DFT results

We ran optB88-vdW on TaTi3Si4 (Pmmm) (remark: doubtful: it includes the strain energy of another functional's geometry) and found that its formation enthalpy is -0.4 eV per atom.